Benchmark for CuAlO2 (R-3m)

### Thermal expansion at 300 K
| source | value | notes |
|---|---|---|
| PET-OMAD, quasi-harmonic to first order (on a structure that the potential relaxed and DFT didn't), by a learned potential | 7 10⁻⁶/K | calculated |
| lab | 4.1 10⁻⁶/K | delafossite, along c, 298 to 1273 K |

### Lattice thermal conductivity at 300 K
| source | value | notes |
|---|---|---|
| Boltzmann equation in PET-MAD, on a structure that the potential relaxed and DFT didn't, by the Boltzmann equation in a learned potential | 59.76 W/(m K) | calculated |
| lab | 3.5 W/(m K) | thermal conductivity, delafossite, 298 K |